Simulation summary

amorphous InGaZnO4 (cooled at 3 K/ps), Ga atom (neighbours O at 1.85, 1.86, 1.86 and 1.87 Å; nearest metal Zn at 2.99 Å), defect-free, quenched sample 8 by r2SCAN ΔSCF (remark: not checked against measurements; a learned potential made the glass) → Ga 2p core-level binding energy shift relative to the Ga average in the defect-free film 0.01 eV